Simulation summary

| crystal | space group | case | method | remark | result |
|---|---|---|---|---|---|
| MeCpH adsorbed on α-cristobalite SiO2(101) with 4.9 single silanols per nm² | - | adsorbed without dissociation, 0.61/nm² | r2SCAN+rVV10 | - | shortest nonbonded distance from adsorbate C to surface H 2.11 Å |
| acac loss from adsorbed SiHOC(CH<sub>3</sub>)(CHC(CH<sub>3</sub>)(O)), giving acac* + SiH*, on Co/Si-terminated CoSi(100) | - | acac: acetylacetonate | rev-vdW-DF2 | the barrier may be too low, as DFT didn't follow the whole path | O-Si distance in the transition state (breaking bond) 2.73 Å; magnitude of the transition state's imaginary frequency (rigid slab) 57 cm-1; net Bader charge on the adsorbate in the transition state -0.86 e; zero-point correction to the forward barrier 0.00 eV |
| wurtzite GaN with 16.7% Zn and 16.7% Zr on the cation sublattice | - | cell and ions relaxed to zero stress, single Ga<sub>32</sub>Zn<sub>8</sub>Zr<sub>8</sub>N<sub>48</sub> SQS cell | r2SCAN+rVV10 | - | effective coordination number of N 3.9; mean bond length of N 1.982 Å |
| c-silicon | - | substitutional Mo dopant (Mo<sub>Si</sub>), neutral charge state, spin moment 2 μ<sub>B</sub>, defect density 1×10²⁰ cm⁻³ | r2SCAN + T-matrix and Boltzmann transport | this method missed its lab check; leaves out scattering by the defect's spin or reorientation | mean phonon-defect scattering rate from the force-constant change alone (1 THz) 0.12 ns⁻¹; mean phonon-defect scattering rate from the force-constant change alone (1.5 THz) 0.63 ns⁻¹; mean phonon-defect scattering rate from the force-constant change alone (2 THz) 2.3 ns⁻¹; mean phonon-defect scattering rate from the force-constant change alone (3 THz) 26 ns⁻¹; mean phonon-defect scattering rate from the force-constant change alone (4 THz) 180 ns⁻¹; mean phonon-defect scattering rate from the force-constant change alone (6 THz) 97 ns⁻¹ |
| single Nb atom on free-standing monolayer 1H-MoSe<sub>2</sub> with a single Mo vacancy | - | initial adsorption site, periodic layer of 80 atoms per supercell | HSE06+rVV10 on r2SCAN+rVV10 geometries | - | highest filled level relative to the vacuum (on the atom's side) -5.80 eV; lowest empty level relative to the vacuum (on the atom's side) -5.41 eV |
| Hf-doped ZnO (P63mc, 1.39% of Zn sites substituted, 5.9×10²⁰ cm⁻³) | - | periodically repeated neutral dopants, lattice constants fixed at the undoped r2SCAN values, no SOC | r²SCAN | the same calculation in HSE06 missed its lab check | optical effective mass along c (undoped host with as many electrons in rigid bands) 0.457 m_e; optical effective mass perpendicular to c (undoped host with as many electrons in rigid bands) 0.477 m_e |
| ruthenium aluminide (RuAl) | Pm-3m | free-standing 0.63 nm thick (110) film, 3 atomic planes, ordered array of 7.9 Cl adatoms per nm² on the upper surface | r²SCAN | magnetic here, unlike the bulk, perhaps spuriously; functionals differ widely on its moments | density of states at the Fermi level (per atom of the conductor) 0.551 states/(eV atom) |
| O-vacancy defect in amorphous InGaZnO<sub>4</sub> | - | 168-atom model no. 8, E<sub>F</sub> = E<sub>CBM</sub>, chemical potential from ½O<sub>2</sub> | HSE | a learned potential made the glass; not checked against measurements; corrected for the glass's own relaxation | formation energy at the most stable site (charge +2) 2.15 eV |